Computed values

## thermal ALD cycle [RhCl(CO)$_2$]2/purge/SiH$_4$/purge for Rh growth on Rh(100), doses: 10 Pa for 2 s then 100 Pa for 10 s, with 5 s purges
a mean-field microkinetic model on optB88-vdW//rev-vdW-DF2 (worse than guessing on published processes) results
remark: this model missed its lab check; the model has no sink for the precursor's carbon, so any that stays limits growth; some by-products' volatility is assumed; self-limited growth, with solid RhSi favoured
net Rh growth per cycle (100 °C): 22 atoms/nm²